First-principles data

crystal & space group & system & method & transition level above valence band (+1/-1) [eV] & transition level below conduction band (+1/-1) [eV] \\
\hline
CdHg$_{3}$S$_{4}$ & No. 121 & $\mathrm{Li_{Cd}}$ & DD-RSH-CAM & 0.45 & 0.55 \\